First-principles data

Calculations on Pt2CuZn5 intermetallic (space group I4/mmm) with r²SCAN yield an electric field gradient (EFG) V_zz at copper nuclei of -4.13 ×10²¹ V/m², an electric field gradient asymmetry η at the copper nucleus of 0.00, a magnitude of e²qQ/h at the Cu site of 21.9 MHz and a highest ν_NQR(Cu) of 11.0 MHz.

With r2SCAN+rVV10, we obtain for C6H4AgN3O3 (space group P-1) an electric field gradient (EFG) V_zz at silver nuclei of 11.6 ×10²¹ V/m² and an electric field gradient asymmetry η at the silver nucleus of 0.82.

With r2SCAN+rVV10, we obtain for C18H12MnNO7 (space group P-1) an electric field gradient (EFG) V_zz at nitrogen nuclei of -4.33 ×10²¹ V/m², an electric field gradient asymmetry η at the nitrogen nucleus of 0.21, a magnitude of e²qQ/h at the N site of 2.14 MHz, a highest ν_NQR(N) of 1.72 MHz, an electric field gradient (EFG) V_zz at manganese nuclei of 5.51 ×10²¹ V/m² and an electric field gradient asymmetry η at the manganese nucleus of 0.99.

Calculations on NbNiCuZn intermetallic (space group P4mm) with r²SCAN yield an electric field gradient (EFG) V_zz at zinc nuclei of -0.13 ×10²¹ V/m², an electric field gradient asymmetry η at the zinc nucleus of 0.00, a magnitude of e²qQ/h at the Zn site of 0.378 MHz and a highest ν_NQR(Zn) of 0.113 MHz.

Calculations on TlCaSbI6 (space group P312) with r2SCAN+rVV10 yield an electric field gradient (EFG) V_zz at thallium nuclei of -0.172 ×10²¹ V/m², an electric field gradient asymmetry η at the thallium nucleus of 0.00, an electric field gradient (EFG) V_zz at calcium nuclei of 0.134 ×10²¹ V/m², an electric field gradient asymmetry η at the calcium nucleus of 0.00, a magnitude of e²qQ/h at the Ca site of 0.132 MHz and a highest ν_NQR(Ca) of 0.028 MHz.

Calculations on MnSnO(PO4) (space group P-1) with r2SCAN+U yield an electric field gradient (EFG) V_zz at manganese nuclei of 2.65 ×10²¹ V/m², an electric field gradient asymmetry η at the manganese nucleus of 0.90, a magnitude of e²qQ/h at the Mn site of 21.1 MHz, a highest ν_NQR(Mn) of 5.67 MHz, an electric field gradient (EFG) V_zz at tin nuclei of -18.5 ×10²¹ V/m² and an electric field gradient asymmetry η at the tin nucleus of 0.70.

With r2SCAN+rVV10, we obtain for KNa4GeAs3 (space group Pnma) an electric field gradient (EFG) V_zz at potassium nuclei of -0.82 ×10²¹ V/m², an electric field gradient asymmetry η at the potassium nucleus of 0.38, a magnitude of e²qQ/h at the K site of 1.19 MHz, a highest ν_NQR(K) of 0.611 MHz, an electric field gradient (EFG) V_zz at germanium nuclei of 13.6 ×10²¹ V/m² and an electric field gradient asymmetry η at the germanium nucleus of 0.15.

With r²SCAN, we obtain for CeRuAsO (space group P4/nmm) an electric field gradient (EFG) V_zz at ruthenium nuclei of 5.30 ×10²¹ V/m², an electric field gradient asymmetry η at the ruthenium nucleus of 0.00, a magnitude of e²qQ/h at the Ru site of 59.0 MHz, a highest ν_NQR(Ru) of 17.7 MHz, an electric field gradient (EFG) V_zz at arsenic nuclei of -4.41 ×10²¹ V/m² and an electric field gradient asymmetry η at the arsenic nucleus of 0.00.